gas-phase dissociative electron attachment e⁻ + BMe2(OEt) → BMe(OEt) + CH3⁻
functional: r²SCAN-D4//ωB97X-D3(BJ)
remark: not checked against measurements
thermodynamic threshold energy at 0 K: 4.15 eV